Simulation summary

Task: estimate the r²SCAN result for Hf3Cu [P4/mmm, no. 123].
Answer: elastic constant (C11) 200 GPa, elastic constant (C12) 63.4 GPa, elastic constant (C13) 95.0 GPa, elastic constant (C33) 166 GPa, elastic constant (C44) 60.7 GPa and elastic constant (C66) 51.6 GPa

Q: What does r²SCAN give for ZrAg4 [Pnma]?
A: The electrons per atom (filled shells, Zr 4d) is 3.2, the band centre from the Fermi level (filled shells, Zr 4d) is -2.22 eV, the electrons per atom (filled shells, Ag 4d) is 9.8 and the band centre from the Fermi level (filled shells, Ag 4d) is -5.19 eV.

Task: estimate the r²SCAN result for Ti6CO3N2 [C2/m, no. 12].
Answer: reflectance (450 nm) 62 %, reflectance (550 nm) 67 %, reflectance (633 nm) 68 % and reflectance (650 nm) 69 %

Q: What does r2SCAN+rVV10 give for C5H6AuCl2N11 [P-1, no. 2]?
A: The mean Bader basin volume (Au) is 19.5 Å³, the mean Bader basin volume (C) is 8.4 Å³, the mean Bader basin volume (N) is 13.8 Å³, the mean Bader basin volume (H) is 5.9 Å³ and the mean Bader basin volume (Cl) is 27.4 Å³.